cubic SrTiO₃, (110) in-plane biaxial strain of +2.4% by GGA-PBEsol → energy relative to the unstrained cell 14.63 meV/atom, mean in-plane stress, positive in tension 8.218 GPa
Cd₂ZnSeTe₂ [P3m1], (10-10) in-plane biaxial strain of +0.8% by GGA-PBEsol → energy relative to the unstrained cell 0.717 meV/atom, mean in-plane stress, positive in tension 0.565 GPa
alpha-Sn₂P₂O₇, -1.5% equibiaxial strain in (001), other strain components zero by MACE-MPA-0 (machine-learned potential) → energy relative to the unstrained cell 1.564 meV/atom, mean in-plane stress, positive in tension -1.007 GPa
quartz (SiO₂) [P3₂21], -4.5% equibiaxial strain in (0001), other strain components zero by GGA-PBEsol → energy relative to the unstrained cell 16.16 meV/atom, mean in-plane stress, positive in tension -4.455 GPa